Calculated properties

When the initial uptake of methoxo(methyl)bis(methylcyclopentadienyl)hafnium after the inhibitor acetylacetone (enol) (100 Pa; a layer with a one-molecule gap in each cell wherever it stays) on clean Cu(111) surface versus an a-SiO2 surface with 4.1 OH groups per nm² (p_precursor = 10 Pa) is calculated with transition-state theory on optB88-vdW//r2SCAN+rVV10 (no better than guessing on published processes) (remark: r2SCAN+rVV10 missed its lab check on sticking probabilities; first steps on ideal surfaces, not a film's selectivity; one patch of a glass that a learned potential made; the limits are for a further step that takes 1 s or no time; the reference surface relaxed to a lower form; the slab has a lower form; this approach missed its lab check on selectivity; uptake on Cu(111) is rough), the lower limit of log10 of the uptake rate on Cu(111) over that on SiO2 (150 °C) is -10.3, the lower limit of log10 of the uptake rate on Cu(111) over that on SiO2 (250 °C) is -9.7, the lower limit of log10 of the uptake rate on Cu(111) over that on SiO2 (350 °C) is -9.2, the upper limit of log10 of the uptake rate on Cu(111) over that on SiO2 (150 °C) is -2.1, the upper limit of log10 of the uptake rate on Cu(111) over that on SiO2 (250 °C) is -3.1 and the upper limit of log10 of the uptake rate on Cu(111) over that on SiO2 (350 °C) is -3.6.